At the DFT-PBEsol level, a P-for-Se substitution (PSe) in BaAg$_2$SnS$_3$Se [P1] (sublattice concentration 1/4) shows a substitution energy of 1.3 eV.

According to rVV10, As substituting for S (next to 2 Sn and 1 Ta) in TaSn3S4Se4 [P2/m] (1 in 8) has a density of states within about 0.4 eV of the Fermi level of 0.213 states/eV per atom.

According to DFT-PBEsol, a (001) film of Ca3InGa (about 8 Å thick ({110} on the underlying tetragonal axes), with Li for the outermost Ca) has a mean distance to the nearest neighbour of 2.873 Å, a height between the outermost atoms of 5.410 Å and a distance from a replaced site to the nearest atom of the rest of the film of 2.653 Å.

According to DFT-PBEsol, PdNiSn$_2$ [P-3m1] has a formation energy of -0.4 eV/atom.

At the DFT-HSE06 level, the (11-20) surface of LiN3 [R-3m] (4.9 Å film) shows an electron affinity of 1.6 eV.

At the HSEsol level, Zr$_5$RuCo$_4$ [P4/mmm] shows a density of states within about 0.2 eV of the Fermi level of 0.379 states/eV per atom, a spin polarisation near the Fermi level of 54.30 % and a largest spin moment on one atom of 1.735 μB.

At the DD-RSH-CAM level, a Zn-for-Nb substitution (ZnNb) in monoclinic indium niobate (sublattice concentration 1/4) (remark: doubtful) shows a calculated widest gap near the Fermi level of 1.676 eV.

According to DFT-r2SCAN, a (10-10)-oriented surface of V$_5$Cr [P6$_3$/mmc] (t$_{film}$ = 8.5 Å) has a work function of 4.3 eV.

At the DFT-PBEsol level, a (100)-oriented surface of Pd$_3$AuIn [Cmcm] (t$_{film}$ = 6.9 Å) shows a density of states within about 0.2 eV of the Fermi level of 0.579 states/eV per atom.

According to DFT-HSE06, Fe$_7$Ir [I4/mmm] has a net magnetic moment of 2.6 μB/atom.

At the DFT-HSE06 level, a (110)-oriented surface of Mg$_5$Zn [P4/mmm] (t$_{film}$ = 4.5 Å) shows a density of states within about 0.2 eV of the Fermi level of 0.511 states/eV per atom.

According to DFT-HSE06, the neutral Zn vacancy (VZn) (site 1 of 2) in MgSnZn$_2$O$_4$ [Cm] (32-atom supercell) has a calculated widest gap near the Fermi level of 1.271 eV and a calculated gap between filled and empty levels of 1.271 eV.